DFT results

Formula & Space group & Case & Method & Mixing energy per atom (ΔE$_{mix}$) [meV atom⁻¹] & Alloy interaction parameter [eV per shared site] & Density [g cm⁻³] & Volume expansion relative to Vegard's rule [%] \\
\hline
ZnSnSbAs & I$\bar{4}$2d & random alloy & r2SCAN+rVV10 & 18.9 & 0.151 & 5.66 & 0.0 \\
Mn$_x$Sc$_{1-x}$CoSi (x = 0.75) & Pnma & random alloy & r²SCAN & 31.3 & 0.500 & 6.09 & 0.6 \\